{"formula": "Si: the Si(001) surface with 1 C, 1 O and 2 H added, and 1 Si removed, structure 89d050", "xc": "PBEsol", "energy change from the start [eV]": -2.97}